Compound	System	Theory	Result
first transition state for H3PO4-assisted hydrolysis of the Si–O bond in Si(OSiH3)(OH)2-OH (SiO2 cluster model) in aqueous solution	3 further explicit waters, etchant at 1 mol/L, associative path; at this point: Si-O forms and H transfer	ωB97M-V/SMD//B3LYP-D4	Si-O Wiberg bond order (bond to the leaving group) 0.50; intrinsic atomic orbital charge on the central Si 1.90 e; intrinsic atomic orbital charge on the leaving O -0.78 e; Si-O Wiberg bond order (forming bond) 0.34
intermediate that forms when the F⁻ ion cleaves the Si–O bond of an aqueous Si(OSiH3)F2-OSiH3 cluster representing SiO2	no further explicit waters, etchant at 1 mol/L, associative path; at this point: adduct	ωB97M-V/SMD//B3LYP-D4	Si-O Wiberg bond order (bond to the leaving group) 0.68; intrinsic atomic orbital charge on the central Si 1.99 e; intrinsic atomic orbital charge on the leaving O -1.03 e
second intermediate in the aqueous cleavage of the Si-O bond of Si(CH2OH)(OH)2-OSiH3 (a cluster model of a low-k film or a silane's monolayer) by H3PO4	3 further explicit waters, etchant at 1 mol/L, associative path; at this point: adduct	ωB97M-V/SMD//B3LYP-D4	Si-O Wiberg bond order (bond to the leaving group) 0.34; intrinsic atomic orbital charge on the central Si 1.75 e; intrinsic atomic orbital charge on the leaving O -0.85 e
second transition state in the aqueous cleavage of the Si-O bond of SiF-O at a bridgehead of the cage Si(OSiH2O)3SiH (a cluster model of SiO2) by F⁻	3 further explicit waters, etchant at 1 mol/L, associative path; at this point: Si-O breaks	ωB97M-V/SMD//B3LYP-D4	Si-O Wiberg bond order (bond to the leaving group) 0.22; intrinsic atomic orbital charge on the central Si 2.00 e; intrinsic atomic orbital charge on the leaving O -1.04 e
the third transition state in the aqueous cleavage of the Si-O bond of SiF3-OHf(OH)3 (a cluster model of a silicate of Hf) by water	3 further explicit waters, in pure water, associative path; at this point: Si-O forms	ωB97M-V/SMD//B3LYP-D4	Si-O Wiberg bond order (bond to the leaving group) 0.53; intrinsic atomic orbital charge on the central Si 2.01 e; intrinsic atomic orbital charge on the leaving O -0.83 e; Si-O Wiberg bond order (forming bond) 0.05
first intermediate in the aqueous cleavage of the Si-O bond of SiF3-OAl(OH)2(H2O) (a cluster model of a silicate of Al) by HF	3 further explicit waters, etchant at 1 mol/L, associative path; at this point: adduct	ωB97M-V/SMD//B3LYP-D4	Si-O Wiberg bond order (bond to the leaving group) 0.82; intrinsic atomic orbital charge on the central Si 2.02 e; intrinsic atomic orbital charge on the leaving O -1.09 e
the intermediate in the aqueous cleavage of the Si-O bond of Si(OH)3-OSi(OH)2F (a cluster model of SiO2) by F⁻	3 further explicit waters, etchant at 1 mol/L, associative path; at this point: adduct	ωB97M-V/SMD//B3LYP-D4	Si-O Wiberg bond order (bond to the leaving group) 0.55; intrinsic atomic orbital charge on the central Si 1.91 e; intrinsic atomic orbital charge on the leaving O -1.04 e; Si-F Wiberg bond order (new bond) 0.47
intermediate in the aqueous cleavage of the Si-O bond of SiH(GeH3)2-OH (a cluster model of SiGe) by water (helped by H3PO4)	3 further explicit waters, etchant at 1 mol/L, associative path; at this point: adduct	ωB97M-V/SMD//B3LYP-D4	Si-O Wiberg bond order (bond to the leaving group) 0.31; intrinsic atomic orbital charge on the central Si 0.67 e; intrinsic atomic orbital charge on the leaving O -0.72 e
the second transition state in the aqueous cleavage of the Si-O bond of Si(OH)3-OAl(OH)2(H2O) (a cluster model of a silicate of Al) by water	3 further explicit waters, in pure water, associative path; at this point: H transfer	ωB97M-V/SMD//B3LYP-D4	Si-O Wiberg bond order (bond to the leaving group) 0.56; intrinsic atomic orbital charge on the central Si 1.89 e; intrinsic atomic orbital charge on the leaving O -0.83 e
third transition state in the aqueous cleavage of the Si-O bond of SiF3-OZr(OH)3 (a cluster model of a silicate of Zr) by F⁻	3 further explicit waters, etchant at 1 mol/L, associative path; at this point: Si-O forms and H transfer	ωB97M-V/SMD//B3LYP-D4	Si-O Wiberg bond order (bond to the leaving group) 0.62; intrinsic atomic orbital charge on the central Si 2.04 e; intrinsic atomic orbital charge on the leaving O -0.84 e; Si-O Wiberg bond order (forming bond) 0.06
the intermediate in the aqueous cleavage of the Si-O bond of Si(GeH3)3-OH (a cluster model of SiGe) by HF	3 further explicit waters, etchant at 1 mol/L, associative path; at this point: adduct	ωB97M-V/SMD//B3LYP-D4	Si-O Wiberg bond order (bond to the leaving group) 0.66; intrinsic atomic orbital charge on the central Si 0.86 e; intrinsic atomic orbital charge on the leaving O -0.86 e; Si-F Wiberg bond order (new bond) 0.35
the first transition state in the aqueous cleavage of the Si-O bond of Si(OH)2F-OH by H3PO4 with H3O⁺	3 further explicit waters, etchant at 1 mol/L, its parts already together, associative path; at this point: Si-O forms	ωB97M-V/SMD//B3LYP-D4	Si-O Wiberg bond order (bond to the leaving group) 0.74; intrinsic atomic orbital charge on the central Si 1.96 e; intrinsic atomic orbital charge on the leaving O -0.90 e; Si-O Wiberg bond order (forming bond) 0.22
first transition state in the aqueous cleavage of the Si-O bond of Si(NH2)2(OH)-OSiH3 (a cluster model of silicon oxynitride) by HF with HCl	3 further explicit waters, etchant at 1 mol/L, its parts already together, associative path; at this point: Si-F forms and H transfer	ωB97M-V/SMD//B3LYP-D4	Si-O Wiberg bond order (bond to the leaving group) 0.72; intrinsic atomic orbital charge on the central Si 1.86 e; intrinsic atomic orbital charge on the leaving O -1.01 e; Si-F Wiberg bond order (forming bond) 0.15
third transition state in the aqueous cleavage of the Si-O bond of Si(OH)3-OGe(OH)3 (a cluster model of SiGe's oxide) by HF with H3PO4	3 further explicit waters, etchant at 1 mol/L, its parts already together, associative path; at this point: Si-O breaks	ωB97M-V/SMD//B3LYP-D4	Si-O Wiberg bond order (bond to the leaving group) 0.21; intrinsic atomic orbital charge on the central Si 1.97 e; intrinsic atomic orbital charge on the leaving O -0.83 e
TS3 structure on the aqueous-phase pathway for Si–O scission of Si(OSiH3)3-OSiH3 (a molecular model of SiO2) by the H2F3⁻ anion	3 further explicit waters, etchant at 1 mol/L, associative path; at this point: Si-O breaks	ωB97M-V/SMD//B3LYP-D4	Si-O Wiberg bond order (bond to the leaving group) 0.20; intrinsic atomic orbital charge on the central Si 1.94 e; intrinsic atomic orbital charge on the leaving O -0.87 e
first intermediate in the aqueous cleavage of the Si-O bond of Si(OH)3-OSi(CH3)3 (a cluster model of a silylated oxide or low-k film) by water	3 further explicit waters, in pure water, associative path; at this point: adduct	ωB97M-V/SMD//B3LYP-D4	Si-O Wiberg bond order (bond to the leaving group) 0.59; intrinsic atomic orbital charge on the central Si 1.86 e; intrinsic atomic orbital charge on the leaving O -1.03 e
the first transition state in the aqueous cleavage of the Si-O bond of Si(CH3)(OH)2-OSiH3 (a cluster model of a low-k organosilicate) by HF2⁻	2 further explicit waters, etchant at 1 mol/L, associative path; at this point: Si-F forms	ωB97M-V/SMD//B3LYP-D4	Si-O Wiberg bond order (bond to the leaving group) 0.62; intrinsic atomic orbital charge on the central Si 1.81 e; intrinsic atomic orbital charge on the leaving O -1.04 e; Si-F Wiberg bond order (forming bond) 0.23
intermediate in the aqueous cleavage of the Si-O bond of Si(OH)2-O in the ring Si(OH)2O(SiH2O)3 (a cluster model of SiO2) by H2F3⁻	3 further explicit waters, etchant at 1 mol/L, associative path; at this point: adduct	ωB97M-V/SMD//B3LYP-D4	Si-O Wiberg bond order (bond to the leaving group) 0.50; intrinsic atomic orbital charge on the central Si 1.91 e; intrinsic atomic orbital charge on the leaving O -1.01 e; Si-F Wiberg bond order (new bond) 0.50
intermediate in the aqueous cleavage of the Si-O bond of Si(OH)3-OTi(OH)3 (a cluster model of a silicate of Ti) by HF with H3O⁺	3 further explicit waters, etchant at 1 mol/L, its parts already together, associative path; at this point: adduct	ωB97M-V/SMD//B3LYP-D4	Si-O Wiberg bond order (bond to the leaving group) 0.51; intrinsic atomic orbital charge on the central Si 1.92 e; intrinsic atomic orbital charge on the leaving O -0.70 e; Si-F Wiberg bond order (new bond) 0.49
the second transition state in the aqueous cleavage of the Si-O bond of Si-OH at a corner of the cube Si8O12, whose other corners bear H (a cluster model of SiO2) by F⁻	3 further explicit waters, etchant at 1 mol/L, associative path; at this point: Si-O breaks	ωB97M-V/SMD//B3LYP-D4	Si-O Wiberg bond order (bond to the leaving group) 0.12; intrinsic atomic orbital charge on the central Si 1.99 e; intrinsic atomic orbital charge on the leaving O -0.92 e